{"compound": "GaAl₇N₈", "space_group": "Cm", "system": "substitutional Na on the Ga site, an ordered alloy, in the growth that favours it most, with chemical potentials relative to the elements of -0.15 eV for Na and -0.27 eV for Ga", "method": "r2SCAN with HSE06 band edges", "remark": "not checked against measurements", "ΔEf(q = -2) with the Fermi energy at the VBM [eV]": 9.05, "defect formation enthalpy with the Fermi energy at midgap [eV]": 3.82}
{"compound": "TiN(111) covered by 2/3 ML O + 1/3 ML OH, both on the N sites that continue the bulk lattice", "system": "S atom (in F4S, which has no bond to the surface; bonded to 4 F) of reacted SF6 (split into F4S (with no bond to the surface) and 2 × F (on Ti)), coverage 1.08 per nm²", "method": "r2SCAN ΔSCF on r2SCAN+rVV10 geometries", "remark": "not checked against measurements; an idealized termination; other products may be lower", "sulfur 2p3/2 chemical shift (initial-state part, relative to sulfur bonded to 6 F in SF₆ vapour, after adding the work function of the surface without adsorbates) [eV]": -4.24}
{"compound": "the gas-phase protolysis Pt(CH2CHCH2)2 + HCOOH → Pt(CH2CHCH2)(HCOO) + CH3CHCH2", "method": "ωB97M-V//ωB97X-D3(BJ)", "remark": "this method missed its lab check on transition metals' reaction enthalpies", "enthalpy of reaction at 298 K [kJ/mol]": -7.0, "reaction Gibbs energy ΔrG at 100 °C and 1 bar [kJ/mol]": -13.6, "reaction Gibbs energy ΔrG at 200 °C and 1 bar [kJ/mol]": -15.3, "reaction Gibbs energy ΔrG at 300 °C and 1 bar [kJ/mol]": -16.8, "reaction Gibbs energy ΔrG at 400 °C and 1 bar [kJ/mol]": -18.3}
{"compound": "CH3C(O)CHC(CH2)O adsorbed on Ru(10-11)", "method": "rev-vdW-DF2", "net charge of the adsorbed species by Bader analysis [e]": -1.13, "adsorption-induced work function change at a coverage of one adsorbate per 0.93 nm² [eV]": -0.68, "largest harmonic frequency of the adsorbed species [cm⁻¹]": 3089}
{"compound": "reaction NiCp(NO)* → Ni(cyclo[CCHCHCHCH])(NO)* + H* on Ni(111)", "method": "harmonic transition-state theory on optB88-vdW//rev-vdW-DF2", "remark": "the same calculation in rev-vdW-DF2 missed its lab check on barriers; a ligand is bound by another atom than usual", "lg(k_rev/s⁻¹) at 300 °C, site-normalised, unit coverages": 2.4}
{"compound": "perovskite SrTiO3 with 1 Mg for Ti and 1 O vacancy in 4 formula units", "system": "lowest arrangement found, stress-free, space group Pm, pseudocubic axes a ≤ b ≤ c", "method": "DFT-LDA", "remark": "not checked against measurements; the cell is polar, so this may be a frozen ferroelectric's response; omits the quantum motion that keeps real SrTiO3 non-polar; includes local shifts around the defects", "ionic polarization P_ion (nominal charges) [μC/cm2]": 9.5}
{"compound": "amorphous 3:1:2 indium-gallium-zinc oxide", "system": "Zn atom (bonded to 4 O at 1.90 to 1.94 Å), defect-free, quenched sample 5", "method": "LAK on r2SCAN geometries", "remark": "such values missed their lab check; a learned potential made the glass", "electric quadrupole interaction constant C_Q(⁶⁷Zn) [MHz]": 13.4}
{"compound": "hydroxylated α-cristobalite SiO₂(101) with 4.9 single silanols per nm²", "system": "reaction O-Ru(C5H5)* + H2 → O-RuH* + CpH (co-reactant's ligand exchange; following O-H* + RuCp2 → O-Ru(C5H5)* + CpH; the grafted Ru is bonded to one O and one OH of the surface), 1.63 nm² cell", "method": "ωB97M-V//r2SCAN+rVV10", "remark": "r2SCAN+rVV10 missed its lab check on barriers; a spin crossing wasn't calculated", "activation energy from the adsorbed state [eV]": 1.53, "ETS relative to separated reactants [eV]": 1.15, "energy barrier of the reverse surface reaction, from adsorbed products [eV]": 0.79, "ΔE‡_overall, largest rise from any state to a subsequent one, desorption step included [eV]": 3.22}
{"compound": "hydroxylated wurtzite ZnO(0001), with 5.6 bridging OH per nm²", "system": "surface O atom (bonded to H and 2 Zn; accepting an H bond from O; 0.1 Å above the adsorbate-free surface's top heavy atom) beside the adsorbed product of the step O-H* + Hf(NMe2)4 → O-Hf(NMe2)3* + HNMe2, coverage 0.92 per nm²", "method": "r2SCAN ΔSCF on r2SCAN+rVV10 geometries", "remark": "its lab check passed, but had no case like this; the slab has an unscreened polarization field; the product may have lower forms", "O 1s XPS shift due to final-state effects, measured from the substrate's own peak [eV]": 0.98}
{"compound": "first transition state in the aqueous cleavage of the Si-O bond of Si(CH3)-O at a corner of the cage Si4O6, whose other corners bear H (a cluster model of a low-k organosilicate) by F⁻", "system": "3 further explicit waters, etchant at 1 mol/L, associative path; at this point: Si-F forms", "method": "B3LYP-D4/C-PCM", "Si-O bond distance (bond to the leaving group) [Å]": 1.715, "magnitude of the imaginary wavenumber [cm⁻¹]": 96, "forming Si–F bond distance [Å]": 2.413, "angle of the bond being formed to the leaving-group bond [deg]": 177}
{"compound": "copper cluster (n = 5) on a graphene support", "system": "lowest form found, unreacted with the surface", "method": "rev-vdW-DF2", "remark": "the same calculation in r2SCAN+rVV10 missed its lab check", "energy per atom to break the cluster up completely into isolated adatoms on the surface [eV]": 1.50, "detachment energy of one atom to an isolated adatom [eV]": 1.98, "E_form per atom (vs. bulk metal) [eV]": 1.70, "Eb/n relative to isolated gas-phase atoms (positive = bound) [eV]": 1.90, "E_3 + E_2 − EN (adsorbed clusters, N the total number of atoms) [eV]": 1.67}
{"compound": "Ti", "space_group": "P6₃/mmc", "system": "N–vacancy complex, N next to 6 Ti, including the vacancy's formation, N taken from NH3 with release of H2", "method": "r2SCAN+rVV10 on rescaled r2SCAN geometries", "remark": "not checked against measurements; a site further from the vacancy may bind it more", "heat of solution without zero-point correction [eV]": -0.83, "heat of solution with the ZPE correction calculated in r2SCAN [eV]": -1.25}